DFT results

A-type Pr2O3, +2% biaxial strain in the (10-10) plane | MACE-MPA-0 (machine-learned potential) | ΔE vs. the undeformed cell 4.260 meV atom⁻¹ | average in-plane stress (σxx + σyy)/2 (tensile > 0) 2.050 GPa
LiCrTe2 [P-3m1, no. 164] | DFT (PBEsol) | net magnetic moment μ 0.75 Bohr magnetons per atom
RuMoCN [P-6m2] | LAK | density of states within about 0.2 eV of the Fermi energy 0.693 states/eV per atom
Pt3Hg3ZnSn [Pmm2] | PET-OMat-S (machine-learned potential) | heat of formation -0.01 eV atom⁻¹